First-principles data

* BaSrZrSnO6 (F-43m): r2SCAN+SOC depth of the split-off band below the valence-band maximum 0.018 eV, VB spin splitting 0.00 meV, conduction-band spin splitting 0.00 meV